HSE06 run on wurtzite gallium nitride, Pd substituting for Ga (PdGa), charge 0, spin 3/2, about C3v symmetry, nucleus: Ga with 4 N at 1.93 to 1.95 Å, 3.21 Å from the atom with the most spin, mean of 6 alike finished: nuclear quadrupole coupling constant (NQCC) of gallium-69 = -4.29 MHz, EFG asymmetry parameter η = 0.17, local spin population from Voronoi analysis = 0.005 electrons, PAW-sphere s spin population of the atom = -0.001 electrons, p-projected spin magnetization within the atom's PAW sphere = -0.002 electrons, N_d↑ − N_d↓ in the atom's PAW sphere = 0.007 electrons
r2SCAN on HSE06 geometries run on monoclinic gallium oxide, C–Li defect pair (C_O–Liᵢ), charge 0, spin 1/2, on the O site with 4 Ga at a mean 2.01 Å, about C1 symmetry, nucleus: Ga with 5 O at 1.92 to 2.12 Å and 1 C at 2.23 Å, 2.23 Å from the atom with the most spin (remark: this charge is never the stable one) finished: nuclear quadrupole coupling constant (NQCC) of gallium-69 = -10.6 MHz, local spin population from Voronoi analysis = 0.071 electrons